DFT results

Task: estimate the PBEsol result for Cr2PdTe6 (space group P-31m) (at 2 GPa).
Answer: magnetic moment per atom 0.56 Bohr magnetons per atom

Task: estimate the LDA+U result for tetragonal CoSi4O10 (space group P4/ncc, No. 130).
Answer: magnetic moment per atom 0.20 Bohr magnetons per atom